DFT results

CuSnF6 in C2/c was studied in r2SCAN, where its effective mass of electrons in the [101] direction equals 3.7 m_0, its electron effective mass along the b axis equals 13 m_0 and its effective electron mass at 24° to the a direction equals 14 m_0.
Within r2SCAN, CsLiZrS3 in Cmcm is found to have an electron effective mass along c of 0.32 m_0 and an effective electron mass in the a direction of 0.52 m_0.
Sr4BiPt4O11 in P-1 was studied in r2SCAN, where its electron effective mass at 11° from the normal to the ac plane equals 0.72 m_0, its effective electron mass at 2° to the a direction equals 2.7 m_0 and its electron effective mass at 11° from the c axis equals 5.0 m_0.
C16H19IO3S in P-1 was studied in r2SCAN+rVV10, where its effective electron mass at 24° to the a direction equals 1.5 m_0 and its electron effective mass along an axis tilted 16 degrees from [1−10] equals 3.1 m_0.
Within r2SCAN, ZrTiO4 in Cmmm is found to have an effective electron mass in the a direction of 0.95 m_0, an electron effective mass along c of 1.0 m_0 and an electron effective mass along the b axis of 2.1 m_0.
C6H6N4 in P21/c was studied in r2SCAN+rVV10, where its electron effective mass along the b axis equals 2.0 m_0, its electron effective mass in a direction tilted 7 degrees from the perpendicular to the ab plane equals 2.1 m_0 and its effective electron mass at 7° to the a direction equals 5.6 m_0.
Ba2Pd(PO4)2 in C2/m was studied in r2SCAN, where its electron effective mass along the b axis equals 0.84 m_0.
Within r2SCAN+rVV10, RbAmPS4 in P21/m is found to have an electron effective mass along the b axis of 0.53 m_0, an effective mass of electrons in the [10−1] direction of 0.80 m_0 and an electron effective mass along an axis tilted 23 degrees from [101] of 1.1 m_0.
LaCuTe2 in P-421m was studied in r2SCAN+rVV10, where its electron effective mass in the ab plane equals 0.53 m_0 and its electron effective mass along c equals 0.32 m_0.
Within r2SCAN, Rb2Pa(IO3)6 in R-3 is found to have an electron effective mass in the ab plane of 1.3 m_0 and an electron effective mass along c of 1.3 m_0.
CsNdHgSe3 in Cmcm was studied in r2SCAN+rVV10, where its electron effective mass along c equals 0.25 m_0, its effective electron mass in the a direction equals 0.25 m_0 and its electron effective mass along the b axis equals 0.44 m_0.
Mg3(BO3)(OH)2F in Pm was studied in r2SCAN, where its electron effective mass along the b axis equals 0.70 m_0, its effective electron mass at 20° to the a direction equals 0.83 m_0 and its electron effective mass in a direction tilted 20 degrees from the perpendicular to the ab plane equals 0.88 m_0.